DFT results

monoclinic zirconia, Pt_{Zr}, charge -3, spin 1/2, about C1 symmetry, nucleus: Pt with 4 O at 2.02 to 2.33 Å and 1 Zr at 2.79 Å, part of the defect and with the most spin by DD-PBE0 on HSE06 geometries (remark: transition-metal guests' couplings missed their lab check; this charge is never the stable one; the orbital term is left out, and may be large) → anisotropic ¹⁹⁵Pt hyperfine coupling constant b (A∥ = a + 2b) -225 MHz
Al(CH2CHCH2)(CH3)2* → Al(CH2CHCH2)(CH3)* + CH3* on Al-terminated NiAl(100) by optB88-vdW//rev-vdW-DF2 (remark: the same calculation in rev-vdW-DF2 missed its lab check) → E_a from the adsorbed reactant 0.36 eV, E_a,app (from the gas-phase reactant) -2.38 eV